{"formula": "a-SiO2 slab with 4.1 surface OH per nm²", "case": "tetrakis(dimethylamido)titanium adsorbed on a full inhibitor layer of acetic acid (bound by AcOH + OH* → C2H3O2* + H2O; 3.4 per nm²), less one molecule per cell,, 1.45 nm² of surface per supercell", "xc": "r2SCAN+rVV10", "remark": "one patch of a glass that a learned potential made; the slab has a lower form", "shortest distance from the molecule's H to the surface's Si [Å]": 3.03, "height of the precursor's Ti above the undisturbed layer's top heavy atom [Å]": 0.5, "net Bader charge of the adsorbed molecule [e]": 0.03}
{"formula": "H-capped silicon (100)-(2×1) surface, one H on each atom of the dimers", "case": "(1-ethyl-1,4-cyclohexadiene)(ethylbenzene)ruthenium adsorbed, 1.18 nm² of surface per supercell", "xc": "r2SCAN+rVV10", "shortest distance from the molecule's H to the surface's Si [Å]": 3.03}